DFT results

We ran rev-vdW-DF2 on *WOF₄ + *Si → *WOF₃ + *SiF on W(110) (remark: this method puts whole depositions too far uphill) and found that its energy change of the surface reaction, each species adsorbed on its own is -1.07 eV.